{"compound": "Li₃Hg₂In₃Se₃S₅", "space_group": "P1, no. 1", "method": "HSE", "Debye temperature Θ_D from the average sound velocity [K]": 214.5}
{"compound": "CaVAs₂O₈", "space_group": "C2/m, no. 12", "method": "GGA-PBEsol", "Debye temperature Θ_D from the average sound velocity [K]": 471.1}
{"compound": "HfTi₂Ru₄Al", "space_group": "Pmmm, no. 47", "method": "MACE-MPA-0 (machine-learned potential)", "Debye temperature Θ_D from the average sound velocity [K]": 455.2}
{"compound": "W₂Mo₁₃", "space_group": "P1̄, no. 2", "method": "GGA-PBEsol", "Debye temperature Θ_D from the average sound velocity [K]": 448.6}